Computed values

crystal	symmetry	system	functional	remark	result
GaBP2	R3m, no. 160	-	r2SCAN+D3(BJ)	-	harmonic mean of the directional hole effective masses 0.261 m₀
TiSr2N2Br2	I4/mmm, no. 139	at 5 GPa	PBEsol	-	calculated minimum direct band gap 0.416 eV
Bi2Sn2Ba	P-3m1, no. 164	-	PET-OMat-S (machine-learned potential)	without LO-TO splitting	highest phonon wavenumber at q = 0 (without LO–TO splitting) 109 cm^-1
In3Sc2YN6	C2/m, no. 12	-	PBEsol	doubtful	harmonic mean of the directional hole effective masses 0.657 m₀